DFT results

| Compound | Space group | Case | Functional | Result |
|---|---|---|---|---|
| Hf<sub>2</sub>S | P6<sub>3</sub>/mmc | applied [0001]–[11-20] shear of +2.25% | r²SCAN | E<sub>strain</sub> 3.251 meV per atom; shear stress 2.376 GPa |
| Fe<sub>3</sub>CoPtNi<sub>7</sub> | Pmmm | -1% equibiaxial strain in (001) | MACE-MPA-0 (machine-learned potential) | E<sub>strain</sub> 2.114 meV per atom; average in-plane stress (σ<sub>xx</sub> + σ<sub>yy</sub>)/2 (tensile > 0) -2.973 GPa |